Computed values

We ran LDA on hexagonal W2N (P63/mmc, #194) (under biaxial strain of +1.5% in the (10-10) plane) and found that its density of states within about 0.2 eV of the Fermi level is 0.587 states/eV per atom, its energy relative to the unstrained cell is 9.552 meV/atom and its mean in-plane stress, positive in tension is 8.673 GPa.